First-principles data

Calculations on MnYF₆ (No. 225) with r²SCAN yield a D(E) averaged from about 0.2 eV below to about 0.2 eV above EF of 0.509 states/eV per atom, a spin polarization around the Fermi energy of 100 % and a largest atomic spin magnetic moment of 3.538 μB.
With N12, we obtain for RhSn2 (Fm-3m) (+2% biaxial strain in the (001) plane, other dimensions held) a D(E) averaged from about 0.2 eV below to about 0.2 eV above EF of 0.412 states/eV per atom, a mean Fermi speed of 7.980 10⁵ m/s, a strain-induced change in total energy of 11.61 meV atom⁻¹ and an avg. in-plane stress (+ = tension) of 4.401 GPa.